DFT results

We ran rev-vdW-DF2 on SiH4(ads) on Cl-precovered Ir(111) with an Cl areal density of 7.8 × 10^14 cm⁻² (surface cell area 1.03 nm²) (remark: a pose with a barely broken bond is lower; an adsorbed state may be short-lived; only a state on top of the layer, and a chemisorbed one may have been missed; it may split as it lands; the search may have missed a lower arrangement of the layer) and found that its silicon–hydrogen bond length in the adsorbate is 1.49 Å.